{"formula": "V_O defect in the interface region of a-Al2O3 on a-InGaZn4O7", "case": "3.7 Å into the amorphous InGaZn4O7 from interface 1, at a site bonded to 1 In + 3 Zn", "xc": "r2SCAN", "remark": "one site in one model; one charge is only metastable; the glass itself may hold the carrier; not converged with the cell's size; a lower structure may be missing; the same calculation in HSE06 missed its lab check", "Et − Ev (+2/+1), a-InGaZn4O7 [eV]": 1.39}